First-principles data

Within r²SCAN, Ho:ZrO2 in the antipolar Pbca phase, 12.5 cation% Ho, with compensating V_O on 3.12% of O sites (0 GPa, Zr28Ho4O62 quasirandom supercell, single configuration) (remark: not checked against measurements) is found to have a pseudocubic lattice parameter, shortest axis of 5.094 angstrom, an intermediate-length cell edge in the pseudocubic setting of 5.157 angstrom and a longest pseudocubic lattice parameter of 5.285 angstrom.
An In atom (bonded to 5 O; 3.24 Å from the defect) at interstitial H (charge -1; as H on metal; nearest metals Zn at 1.7 Å, In at 1.9 Å, In at 3.1 Å, Zn at 3.2 Å and In at 3.2 Å) in amorphous In-Ga-Zn-O (In:Ga:Zn = 4:1:1) was studied in LAK on r2SCAN geometries (remark: such values missed their lab check, which had only other elements; a learned potential made the glass; usually not the lowest form at this charge; the sign means little, as η is near 1), where its ¹¹⁵In NMR quadrupolar coupling parameter C_Q equals 151 MHz.
Within r2SCAN+rVV10, the band of the bend of OH bonded to two La (the highest in wavenumber of 3 such; one mode per cell) at the reacting site before the step O-H* + MoO2Cl2 → O-MoO2Cl* + HCl on hydroxylated hexagonal La2O3(0001), with 10.0 OH per nm² (1.2 nm² cell) (remark: not checked against measurements; one of several forms of this termination) is found to have an infrared intensity per cell for polarization perpendicular to the surface of 2.0 km/mol.
the gas-phase dissociative ionization e⁻ + Cu(nacnac)(CNMe) → Cu(nacnac) + CNMe⁺ + 2 e⁻ (CNMe: methyl isocyanide, nacnac: N,N'-dimethyl-2,4-pentanediiminato) was studied in ωB97M-V//ωB97X-D3(BJ) (remark: not checked against measurements), where its thermochemical threshold at 0 K equals 12.79 eV.
A Ga atom (bonded to 4 O; 3.55 Å from the defect) at interstitial H (charge -1; as H on metal; nearest metals Zn at 1.7 Å, Zn at 1.7 Å, Ga at 3.1 Å, Ga at 3.2 Å and Ga at 3.4 Å) in amorphous GaZnO_x (Ga/Zn = 1/1) was studied in LAK on r2SCAN geometries (remark: such values missed their lab check; a learned potential made the glass; usually not the lowest form at this charge; the sign means little, as η is near 1), where its ⁷¹Ga quadrupolar coupling constant C_Q equals -14.1 MHz.
The In_Ga-N_i complex in hexagonal GaN (total spin moment of 2 μB in the +1 charge state and 1 μB in the 0 charge state, with a metastable structure in the 0 charge state) was studied in HSE06 (remark: the pair isn't bound at some charges; such values missed their lab check), where its luminescence band width at 0 K for capture of a hole by the defect with charge 0 equals 0.46 eV.
Within HSE06 (relaxed in HSE06) + transition-state theory with r2SCAN prefactors, a single N2 molecule in an interstitial position in amorphous 1:2 Ga-Zn oxide (sites beside voids, averaged) (remark: a learned potential made the glass; not checked against measurements; a lower hop is often missed; one hop doesn't show how mobile it is) is found to have a log10 of the lowest-energy-barrier N2 hop rate per second at 100 °C (charge 0) of -9.9, a log10 of the lowest-energy-barrier N2 hop rate per second at 250 °C (charge 0) of -3.6 and a log10 of the lowest-energy-barrier N2 hop rate per second at 400 °C (charge 0) of -0.2.
MoF6 adsorbed on bare wurtzite ZnO(10-10) (coverage 0.75 per nm², intact) was studied in rev-vdW-DF2//r2SCAN+rVV10 (remark: not checked against measurements; at best metastable, as a reacted form is lower in r2SCAN+rVV10; a bond of the surface opens), where its adsorption energy (negative if bound) equals -1.72 eV.
The reaction Si-O + HCl → Si-Cl + H-O of one molecule with one Si-O bond in amorphous Si40O40N18C10H14 cell representing SiOCN with 11 at.% H (a single typical 1.62 Å bond between the attacked Si (bound to 3 O, 1 N) and the leaving O (bound to 2 Si, bond angle 120°)) was studied in r2SCAN on r2SCAN+rVV10 geometries (remark: the same calculation in r2SCAN+rVV10 missed its lab check on reaction energies; the glass is a bond-switching model; the attacked bond doesn't fully break), where its reaction energy ΔE referenced to the isolated molecule and the bare glass, negative if favorable equals 1.76 eV.
a free-standing (111) film of 6 cation layers cut from polar orthorhombic (Pca21) HfO2 (polar axis c, 1×2 cell, with 2 × (OH⁻ added on the positive face and H⁺ added on the negative face), doped with 2 Al for Hf and 1 O vacancy per 90 Å² cell, dopants in the outermost cation layer at the polarization's negative face) was studied in r2SCAN+rVV10 (remark: not checked against measurements; includes a lasting rearrangement of the host), where its site-averaged aluminum effective coordination number equals 4.4, its mean Al bond distance equals 1.837 angstrom, its average Bader charge on the aluminum atoms equals 2.49 e, its smallest aluminum–aluminum spacing equals 3.07 angstrom, its shortest Al–vacancy distance d(Al–V_O) equals 2.49 angstrom and its avg. bond-vector change (far from dopants) equals 0.00 angstrom.
the reaction Ta(cyclo[CCHCHCHCH])(Cp)* → Ta(Cp)* + cyclo[CCHCHCHCH]* on N-terminated ε-TaN(10-11) was studied in r2SCAN+rVV10//rev-vdW-DF2 (remark: the same calculation in rev-vdW-DF2 missed its lab check; an adsorbate's ring lies on the surface, and has nearly left its metal; a much lower path may exist), where its activation barrier relative to the adsorbed reactant equals 1.82 eV.
Within r2SCAN+rVV10, the etch step (*C)3Si• + HCl(g) → (*C)3SiCl + H(g) (the dangling bond taking Cl from HCl) on SiC (4H polytype, (0001) surface, each top Si singly H-terminated) (0.98 nm² slab model) (remark: this method missed its lab check on barriers; on the hexagonally stacked one of this polytype's two terraces; semilocal DFT tends to lower or remove radicals' barriers) is found to have an activation barrier relative to the adsorbed reactants of 0.33 eV, a saddle-point energy relative to the separated-reactant asymptote of 0.20 eV, a reverse barrier from the adsorbed products of 0.50 eV and an effective barrier (largest energy rise from an earlier to a later state along the pathway, including desorption) of 0.33 eV.